TaPd3 in P63/mmc, (10-10) surface, 14.2 Å film by PBEsol => electronic DOS in a window of about ±0.2 eV centered on the Fermi energy 0.605 states/eV per atom
Mn2Ga2Si, (0001) film, about 10 Å thick (on the ordered crystal's own axes) by HSEsol => electronic DOS in a window of about ±0.2 eV centered on the Fermi energy 0.478 states/eV per atom, spin polarization near the Fermi level 7.64 %, maximum local spin moment 3.576 Bohr magnetons
Fe2PtAu(110) surface in P4/mmm, No. 123, film thickness 5.7 Å by rMS-RPBEl => electronic DOS in a window of about ±0.2 eV centered on the Fermi energy 0.648 states/eV per atom, spin polarization near the Fermi level -47.80 %, maximum local spin moment 3.233 Bohr magnetons
Nb3B4 in Immm by r2SCAN+rVV10 => electronic DOS in a window of about ±0.2 eV centered on the Fermi energy 0.277 states/eV per atom
Ta4Mo(100) surface in I4/m, No. 87, film thickness 7.3 Å by r2SCAN+D3(BJ) => electronic DOS in a window of about ±0.2 eV centered on the Fermi energy 0.914 states/eV per atom
Ta4CoP(101) surface in P4/mcc, No. 124, film thickness 3.8 Å by HSE06 => electronic DOS in a window of about ±0.2 eV centered on the Fermi energy 0.584 states/eV per atom
Co5Pd in P4/mmm, No. 123 by AM05 => electronic DOS in a window of about ±0.2 eV centered on the Fermi energy 1.135 states/eV per atom, spin polarization near the Fermi level -71.54 %, maximum local spin moment 1.692 Bohr magnetons
Mg4CuO5 in I4/mmm, (110) surface, 4.2 Å film by PBEsol => electronic DOS in a window of about ±0.2 eV centered on the Fermi energy 0.105 states/eV per atom, spin polarization near the Fermi level 8.35 %, maximum local spin moment 0.139 Bohr magnetons